Simulation summary

With r2SCAN on HSE06 geometries, we obtain for a vacancy–chlorine defect pair (VO–ClO) in m-ZrO2 (charge -2, spin 1/2, on the O site with 4 Zr at a mean 2.21 Å and the O site with 3 Zr at a mean 2.09 Å, about C1 symmetry, nucleus: Zr with 6 O at 2.10 to 2.30 Å, with the most spin) (remark: hardly checked against measurements for such a metal; much of the isotropic part may be the PAW potential's error; the isotropic part is numerically unsure by about 3 MHz; the orbital term is left out, and may be large; the isotropic part lacks core polarization; in a test radical the isotropic part was over 25% off the all-electron value) an isotropic ⁹¹Zr HFCC of 21.1 MHz.